First-principles data

Within LDA on r2SCAN+rVV10 geometries, a free-standing (112) slab of tetragonal (P42/nmc) ZrO2 with 8 cation layers (indexing cell: 3.6 × 3.6 × 5.2 Å, in-plane lattice: relaxed, reference area: as cut, surfaces: bare) (remark: not checked against measurements) is found to have an energy of the crystal that it was cut from relative to the bulk monoclinic (P21/c) phase of 54.7 meV per cation. a substrate-free ultrathin HfO2 film (polar orthorhombic Pmn21 parent phase, (011) orientation, 5 cation layers) (indices referred to a 3.4 × 5.1 × 3.8 Å cell, 1 F⁻ adsorbed on the positive surface and as many F substituting for O on the negative surface per 43 Å² cell) was studied in PBEsol on r2SCAN+rVV10 geometries (remark: not checked against measurements), where its energy of the crystal that it was cut from relative to the bulk monoclinic (P21/c) phase equals 115.1 meV per cation. an isolated slab with 2 metal-atom layers built from bulk P21/c Hf0.5Zr0.5O2 in the (001) orientation (Hf and Zr planes interleaved one by one, at the film's relaxed in-plane lattice constants, as-cut reference areas, both faces bare) was studied in PBEsol on r2SCAN+rVV10 geometries (remark: not checked against measurements), where its energy of the crystal that it was cut from relative to the bulk monoclinic (P21/c) phase equals 0.1 meV per cation.